Simulation summary

At the r2SCAN+rVV10 shifted to the HSE06 gap level, monoclinic NpRb$_{2}$Cl$_{4}$F$_{2}$ (#12) shows a long-wavelength index of refraction of 1.64, an ε$_{inf}$ of 2.70, an optical constant n at 589 nm of 1.66, a long-wavelength birefringence of 0.076, a Δn(589 nm) of 0.084 and a V-number of 49. According to r2SCAN+rVV10 shifted to the HSE06 gap, triclinic C$_{15}$H$_{16}$N$_{2}$S (#2) has a long-wavelength index of refraction of 1.81, an ε$_{inf}$ of 3.29, an optical constant n at 589 nm of 1.87, a long-wavelength birefringence of 0.306, a Δn(589 nm) of 0.353 and a V-number of 19. At the r2SCAN+U shifted to the HSE06 gap level, monoclinic FeNi$_{3}$BaO$_{8}$ (#12) shows a long-wavelength index of refraction of 2.29, an ε$_{inf}$ of 5.26, an optical constant n at 589 nm of 2.55, a long-wavelength birefringence of 0.420, a Δn(589 nm) of 0.599 and a direct absorption onset at α = 1 μm⁻¹ of 2.31 eV. When KNaMnSi4O10 (P-1) is measured, the refractive index is 1.551 (manaksite, middle principal value, white light). At the r2SCAN+U shifted to the HSE06 gap level, KNaMnSi4O10 (P-1) shows a long-wavelength index of refraction of 1.55, an ε$_{inf}$ of 2.39, an optical constant n at 589 nm of 1.56, a long-wavelength birefringence of 0.008, a Δn(589 nm) of 0.008 and a V-number of 65. According to r2SCAN+rVV10 shifted to the HSE06 gap, orthorhombic AlBa$_{3}$P$_{3}$ (#62) has a long-wavelength index of refraction of 2.87, an ε$_{inf}$ of 8.24, an optical constant n at 589 nm of 3.41, a long-wavelength birefringence of 0.105, a Δn(589 nm) of 0.181 and a direct absorption onset at α = 1 μm⁻¹ of 1.51 eV. At the r2SCAN+rVV10 shifted to the HSE06 gap level, monoclinic SrLi$_{2}$I$_{4}$ (#12) shows a long-wavelength index of refraction of 1.84, an ε$_{inf}$ of 3.40, an optical constant n at 589 nm of 1.89, a long-wavelength birefringence of 0.022, a Δn(589 nm) of 0.024 and a V-number of 26. At the r2SCAN+rVV10 shifted to the HSE06 gap level, monoclinic C$_{6}$H$_{16}$Br$_{4}$Cu$_{2}$N$_{2}$ (#14) shows a long-wavelength index of refraction of 1.79, an ε$_{inf}$ of 3.19, an optical constant n at 589 nm of 1.82, a long-wavelength birefringence of 0.044, a Δn(589 nm) of 0.054 and a V-number of 31. According to r2SCAN shifted to the HSE06 gap + spin-orbit coupling, triclinic BaNpO$_{4}$(OH)·H$_{2}$O (#2) has a long-wavelength index of refraction of 1.84, an ε$_{inf}$ of 3.39, an optical constant n at 589 nm of 1.88, a long-wavelength birefringence of 0.209, a Δn(589 nm) of 0.224 and a V-number of 27. According to r2SCAN+rVV10 shifted to the HSE06 gap, monoclinic C$_{14}$H$_{26}$N$_{2}$O$_{8}$ (#5) has a long-wavelength index of refraction of 1.60, an ε$_{inf}$ of 2.55, an optical constant n at 589 nm of 1.61, a long-wavelength birefringence of 0.164, a Δn(589 nm) of 0.182 and a V-number of 47. According to r2SCAN shifted to the HSE06 gap, monoclinic double perovskite NbScSr$_{2}$O$_{6}$ has a long-wavelength index of refraction of 2.06, an ε$_{inf}$ of 4.23, an optical constant n at 589 nm of 2.11, a long-wavelength birefringence of 0.009, a Δn(589 nm) of 0.010 and a V-number of 29. According to r2SCAN+rVV10 shifted to the HSE06 gap, orthorhombic C$_{7}$H$_{7}$N$_{3}$O$_{3}$ (#31) has a long-wavelength index of refraction of 1.74, an ε$_{inf}$ of 3.01, an optical constant n at 589 nm of 1.78, a long-wavelength birefringence of 0.254, a Δn(589 nm) of 0.280 and a V-number of 25. According to r2SCAN+rVV10 shifted to the HSE06 gap, rhombohedral CuLaPCl (#166) has a long-wavelength index of refraction of 2.96, an ε$_{inf}$ of 8.78, an optical constant n at 589 nm of 3.76, a long-wavelength birefringence of 0.068, a Δn(589 nm) of 0.041 and a direct absorption onset at α = 1 μm⁻¹ of 1.80 eV. At the r2SCAN+rVV10 shifted to the HSE06 gap level, tetragonal RbCsS (#129) shows a long-wavelength index of refraction of 1.83, an ε$_{inf}$ of 3.35, an optical constant n at 589 nm of 1.91, a long-wavelength birefringence of 0.004, a Δn(589 nm) of 0.006 and a V-number of 13. At the r2SCAN+rVV10 shifted to the HSE06 gap level, triclinic C$_{5}$H$_{9}$N$_{9}$O$_{2}$S (#2) shows a long-wavelength index of refraction of 1.76, an ε$_{inf}$ of 3.10, an optical constant n at 589 nm of 1.80, a long-wavelength birefringence of 0.412, a Δn(589 nm) of 0.469 and a V-number of 24. At the r2SCAN+rVV10 shifted to the HSE06 gap level, monoclinic TaCaCsS$_{4}$ (#11) shows a long-wavelength index of refraction of 2.14, an ε$_{inf}$ of 4.60, an optical constant n at 589 nm of 2.25, a long-wavelength birefringence of 0.058, a Δn(589 nm) of 0.075 and a V-number of 14. At the r2SCAN shifted to the HSE06 gap level, orthorhombic TaCu$_{2}$KS$_{4}$ (#40) shows a long-wavelength index of refraction of 2.29, an ε$_{inf}$ of 5.22, an optical constant n at 589 nm of 2.43, a long-wavelength birefringence of 0.110, a Δn(589 nm) of 0.129 and a V-number of 11.